{"compound": "amorphous HfO2 with 6.7 OH per nm²", "system": "surface Hf atom (bonded to 6 O, and to N of the adsorbate; 3.3 Å below the adsorbate-free surface's top heavy atom) beside intact adsorbed NF3, coverage 0.84 per nm²", "method": "HSE06 ΔSCF on r²SCAN+rVV10 geometries", "remark": "its lab check passed, but had no case like this; one small patch, and a learned potential made the glass; its calibration, in a metal, may not carry over; less sure for a transition metal in a compound", "Hf 4f7/2 BE (vs. E_vac of the adsorbate-free surface, one-point calibration to experiment) [eV]": 20.79}